First-principles data

## In4AlSb5 in Cm, (010) surface, 6.9 Å film
r²SCAN results
surface energy γ: 0.50 J m-2

## Zr2NbMoN4 in Pmm2, neutral Nb vacancy, 32-atom cell
PBE results
density of states within about 0.4 eV of the Fermi energy: 0.341 states/eV per atom

## monoclinic B4P3N in #8
LDA results
CBM effective mass: 0.58 m0

## rhombohedral SnSb2Te4 in #166, two-dimensional structure, 1 layer
HSEsol results
calculated bandgap: 0.81 eV